{"formula": "amorphous Ge35Se65", "xc": "r²SCAN", "remark": "a learned potential made the glass", "dielectric constant κ (static)": 8.970}
{"formula": "Nb₀.₆₂Ti₀.₂₃Zr₀.₁₅O₂.₃₁ glass", "xc": "r²SCAN", "remark": "a learned potential made the glass", "dielectric constant κ (static)": 24.096}
{"formula": "Si₀.₆Al₀.₄OxNy glass (N/(N+O) = 0.16)", "xc": "r²SCAN", "remark": "a learned potential made the glass", "dielectric constant κ (static)": 5.907}
{"formula": "Ge₁₃Se₅₂Te₃₅ glass", "xc": "r²SCAN", "remark": "a learned potential made the glass", "dielectric constant κ (static)": 18.052}
{"formula": "La₀.₃Zr₀.₂₇Ta₀.₂₅Al₀.₁₈O₁.₈₈₅ glass", "xc": "r²SCAN", "remark": "a learned potential made the glass", "dielectric constant κ (static)": 20.619}
{"formula": "Zr₀.₇₁Si₀.₁₅Ti₀.₁₄O₂ glass", "xc": "r²SCAN", "remark": "a learned potential made the glass", "dielectric constant κ (static)": 20.009}
{"formula": "B₀.₆₉Mg₀.₃₁O₁.₃₄₅ glass", "xc": "r²SCAN", "remark": "a learned potential made the glass", "dielectric constant κ (static)": 5.566}
{"formula": "Ge₀.₇Zr₀.₃O₂ glass", "xc": "r²SCAN", "remark": "a learned potential made the glass", "dielectric constant κ (static)": 9.749}